Calculated properties

Task: estimate the r2SCAN on r2SCAN+rVV10 geometries result for a Hf atom (in C11H24HfN3; bonded to 3 N and 5 C, and to 2 O of the surface) of reacted HfCp(NMe2)3 (split into C9H17HfN2 (on O) and C2H7N (with H from the slab, with no bond to the surface)) on non-crystalline HfO2 carrying 6.7 OH per nm² of surface (adsorbate coverage of 0.84 per nm²) (remark: one small patch, and a learned potential made the glass; other products may be lower).
Answer: Bader charge of Hf (ground state) 2.42 e, Bader charge of Hf (with the core hole, counting its charge) 2.40 e and adsorbate's gain of Bader electrons with the core hole (which overstates the charge transfer) 0.20